Computed values

crystal & case & method & remark & initial-state O 1s core-level shift (CLS) from the mean O binding energy in the defect-free film [eV] & initial-state oxygen 1s core-electron binding energy minus that of the same atom without the defect [eV] \\
\hline
amorphous In-Ga-Zn oxide (In:Ga:Zn = 3:2:1) & O atom (bonded to 1 In and 2 Ga; 3.03 Å from the defect) at an O vacancy (charge +2; the missing O was bonded to 1 In and 2 Ga; nearest metals In at 1.9 Å, Ga at 2.2 Å, Ga at 2.7 Å, Ga at 3.4 Å and Ga at 3.5 Å) & r2SCAN meta-GGA & not checked against measurements; a learned potential made the glass; includes a lasting rearrangement of the glass; without the cell's charged background, about 0.2 eV higher per unit of positive charge; with the core hole its sign may differ & -0.28 & -0.15 \\
amorphous In-Ga-Zn oxide (In:Ga:Zn = 1:1:4) & O atom (of a hydroxyl; neighbours Zn at 2.03 Å (which has 4 O), Zn at 2.12 Å (5 O), In at 2.14 Å (5 O); H at 0.995 Å; 1.0 Å from the defect) at interstitial H (charge +1; as a hydroxyl; nearest metals Zn at 2.4 Å, Zn at 2.4 Å, Zn at 2.4 Å, Zn at 2.6 Å and In at 2.7 Å) & r2SCAN meta-GGA & not checked against measurements; a learned potential made the glass; includes a lasting rearrangement of the glass; without the cell's charged background, about 0.2 eV higher per unit of positive charge; with the core hole its sign may differ & 0.45 & 0.53 \\
amorphous indium zinc oxide with an atomic In:Zn ratio of 1:1 & O atom (bonded to 3 In and 1 Zn; 3.11 Å from the defect) at interstitial H (charge -1; as H on metal; nearest metals In at 1.9 Å, In at 2.0 Å, In at 2.6 Å, In at 3.2 Å and In at 3.5 Å) & r2SCAN meta-GGA & not checked against measurements; a learned potential made the glass; usually not the lowest form at this charge; without the cell's charged background, about 0.2 eV higher per unit of positive charge; with the core hole its sign may differ & 0.03 & -0.21 \\
a-In–Ga–Zn–O with cation ratio In:Ga:Zn = 2:3:1 & O atom (bonded to 2 In and 1 Ga; 3.94 Å from the defect) at interstitial H (charge -1; as H on metal; nearest metals In at 1.9 Å, In at 1.9 Å, In at 2.8 Å, Ga at 3.0 Å and Ga at 3.1 Å) & r2SCAN meta-GGA & not checked against measurements; a learned potential made the glass; usually not the lowest form at this charge; includes a lasting rearrangement of the glass; without the cell's charged background, about 0.2 eV higher per unit of positive charge; with the core hole its sign may differ & -0.95 & -0.77 \\
amorphous indium gallium oxide with an atomic In:Ga ratio of 1:2 & O atom (bonded to 2 In and 2 Ga; 3.04 Å from the defect) at an O vacancy holding two H (charge +2; as one H on metal and a hydroxyl; the missing O was bonded to 3 Ga; nearest metals Ga at 1.8 Å, Ga at 2.3 Å, Ga at 2.7 Å, Ga at 3.0 Å and Ga at 3.0 Å) & r2SCAN meta-GGA & not checked against measurements; a learned potential made the glass; without the cell's charged background, about 0.2 eV higher per unit of positive charge; with the core hole its sign may differ & 0.38 & -0.08 \\
In$_2$O$_3$ (amorphous) & O atom (bonded to 3 In; 2.82 Å from the defect) at interstitial H (charge -1; as a hydroxyl; nearest metals In at 2.5 Å, In at 2.6 Å, In at 2.8 Å, In at 2.8 Å and In at 3.0 Å) & r2SCAN meta-GGA & not checked against measurements; a learned potential made the glass; it may ionize in a larger cell; metals trap two of the electrons, and in HSE06 such forms are almost never as stable as charge +1; includes a lasting rearrangement of the glass; without the cell's charged background, about 0.2 eV higher per unit of positive charge; with the core hole its sign may differ & -0.19 & 0.04 \\
a-In–Ga–Zn–O with cation ratio In:Ga:Zn = 2:1:3 & O atom (bonded to 2 Ga and 2 Zn; to 1 In, 1 Ga and 1 Zn without the defect; 2.92 Å from the defect) at an O vacancy (charge +2; the missing O was bonded to 1 Ga and 2 Zn; nearest metals Zn at 2.0 Å, Ga at 2.4 Å, Zn at 2.7 Å, Zn at 2.8 Å and Ga at 3.3 Å) & r2SCAN meta-GGA & not checked against measurements; a learned potential made the glass; includes a lasting rearrangement of the glass; without the cell's charged background, about 0.2 eV higher per unit of positive charge; with the core hole its sign may differ & 0.47 & 0.69 \\
a-In–Ga–Zn–O with cation ratio In:Ga:Zn = 1:3:6 & O atom (bonded to 1 In and 3 Zn; 3.34 Å from the defect) at interstitial H (charge -1; as a hydroxyl; nearest metals Ga at 2.5 Å, Zn at 2.7 Å, Ga at 2.8 Å, Zn at 2.9 Å and In at 2.9 Å) & r2SCAN meta-GGA & not checked against measurements; a learned potential made the glass; metals trap two of the electrons, and in HSE06 such forms are almost never as stable as charge +1; includes a lasting rearrangement of the glass; without the cell's charged background, about 0.2 eV higher per unit of positive charge; with the core hole its sign may differ & -0.26 & 0.05 \\
amorphous indium zinc oxide with an atomic In:Zn ratio of 1:3 & O atom (bonded to 4 Zn; 2.90 Å from the defect) at an O vacancy (charge 0; the missing O was bonded to 1 In and 3 Zn; nearest metals Zn at 1.6 Å, Zn at 1.8 Å, Zn at 1.8 Å, In at 2.6 Å and Zn at 3.1 Å) & r2SCAN meta-GGA & not checked against measurements; a learned potential made the glass; with the core hole its sign may differ & -0.02 & -0.03 \\
amorphous In-Ga-Zn oxide (In:Ga:Zn = 1:4:1) & O atom (bonded to 2 Ga and 2 Zn; to 3 Ga and 1 Zn without the defect; 2.79 Å from the defect) at interstitial H (charge -1; as a hydroxyl; nearest metals Zn at 2.4 Å, Ga at 2.5 Å, In at 2.6 Å, Zn at 2.7 Å and Zn at 2.7 Å) & r2SCAN meta-GGA & not checked against measurements; a learned potential made the glass; it may ionize in a larger cell; metals trap two of the electrons, and in HSE06 such forms are almost never as stable as charge +1; without the cell's charged background, about 0.2 eV higher per unit of positive charge; with the core hole its sign may differ & -0.01 & 0.14 \\
a-In–Ga–Zn–O with cation ratio In:Ga:Zn = 3:1:2 & O atom (bonded to 3 In and 1 Zn; 2.95 Å from the defect) at an O vacancy (charge +2; the missing O was bonded to 4 In; nearest metals In at 2.3 Å, In at 2.4 Å, In at 2.5 Å, In at 2.6 Å and Ga at 3.5 Å) & r2SCAN meta-GGA & not checked against measurements; a learned potential made the glass; without the cell's charged background, about 0.2 eV higher per unit of positive charge; with the core hole its sign may differ & 0.61 & 0.52 \\
amorphous In-Zn oxide (In:Zn = 1:2) & O atom (bonded to 2 In and 2 Zn; 3.52 Å from the defect) at an O vacancy (charge +2; the missing O was bonded to 4 Zn; nearest metals Zn at 2.0 Å, Zn at 2.4 Å, Zn at 2.8 Å, Zn at 2.8 Å and Zn at 3.1 Å) & r2SCAN meta-GGA & not checked against measurements; a learned potential made the glass; includes a lasting rearrangement of the glass; without the cell's charged background, about 0.2 eV higher per unit of positive charge; with the core hole its sign may differ & 0.32 & 0.32 \\